When SnSiO4 [Cmcm] is calculated with DFT-r2SCAN, the calculated band gap is 2.56 eV.
When SnGaS3(2-1-11) [P-31m, #162] is calculated with r2SCAN+rVV10, the E_surf is 0.29 J/m2.
We ran DFT-r2SCAN on ZnNi3 [I4/mmm, #139] and found that its magnetization M is 0.39 μB per atom.
When Ba3VO5 [P4/ncc] is calculated with r2SCAN+U (remark: the magnetic order is undecided), the largest atomic magnetic moment is 0.72 μB, the saturation magnetic polarisation J_s is 0.00 T and the energy advantage of parallel spin alignment over the best alternative arrangement is 0.0 meV per magnetic atom.
We ran DFT-r2SCAN on CuGd3O6(1-10) [P-1, #2] and found that its valence band maximum below the vacuum level is 5.89 eV.
When InAg4Li4(11-21) [P-3m1, #164] is calculated with DFT-r2SCAN, the work function is 3.47 eV.
We ran DFT-PBEsol on NiScP [Pnma, #62] and found that its ΔH_f is -1.30 eV/atom.
We ran DFT-r2SCAN on ZrLaN2 [R-3m, #166] and found that its ΔH_f is -1.76 eV/atom.
We ran DFT-r2SCAN on Zr5C3Sb2 [R-3m, #166] and found that its D_calc is 7.18 g/cm³, its energy relative to the most stable decomposition products is 7 meV/atom, its E_coh per atom is 6.57 eV/atom and its DOS(E_F) is 0.40 per eV per atom.
When Ga2Fe3Mn3 [Pmmm, #47] is calculated with DFT-r2SCAN, the atomic volume is 13.1 Å³/atom.
We ran DFT-r2SCAN on Mn13Ge2 [C2/m, #12] and found that its ΔH_f is -0.05 eV/atom.
When SnCd2Se4 [I-4, #82] is calculated with r2SCAN+rVV10, the compression modulus is 35 GPa.
When BiPbZnAs [R3m, #160] is calculated with r2SCAN+rVV10, the modulus of rigidity (G) is 14 GPa and the elastic modulus is 38 GPa.
We ran DFT-r2SCAN on wurtzite-stannite CdLi2GeS4(230) and found that its E_surf is 0.34 J/m2.
We ran r2SCAN+rVV10 on La8Ge3Te4S [R-3m, #166] and found that its calculated band gap is 0.00 eV.
When TiW3 [Fm-3m] is calculated with DFT-r2SCAN, the D_calc is 15.80 g/cm³, the energy relative to the most stable decomposition products is 36 meV/atom, the E_coh per atom is 7.20 eV/atom and the DOS(E_F) is 0.78 per eV per atom.